amorphous Al2O3 with 7.2 OH/nm², reaction CHO2* + H* → H2 + CO2* at a full inhibitor layer of HCOOH (bound by HCOOH + OH* → CHO2* + H2O; 4.5 per nm²), 1.11 nm² cell / transition-state theory on optB88-vdW//r2SCAN+rVV10 (remark: r2SCAN+rVV10 missed its lab check on layers' densities and losses; one patch of a glass that a learned potential made; the initial surface has a lower form; the slab has a lower form; with estimated vibrations) / log10 of the rate constant of the forward reaction in s⁻¹ (250 °C): -3.0
amorphous HfO2 with 6.7 OH/nm², reaction C4H10O3P* + H* → C4H10 + HO3P* at a full inhibitor layer of butylphosphonic acid (bound by BuPO3H2 + OH* → PC4H10O3* + H2O; 3.3 per nm²), 1.19 nm² cell / transition-state theory on HSE06-D3(BJ)//r2SCAN+rVV10 (remark: r2SCAN+rVV10 missed its lab check on layers' densities and losses; one patch of a glass that a learned potential made; other bonds change too; with estimated vibrations) / log10 of the rate constant of the forward reaction in s⁻¹ (250 °C): -21.2